Calculated properties

We ran r2SCAN+rVV10 on Cd₄Pt₄SiGe₃ in Pm (remark: doubtful: it includes the strain energy of another functional's geometry) and found that its energy of mixing from CdPtSi and CdPtGe in the Pnma structure is -1.521 meV/atom.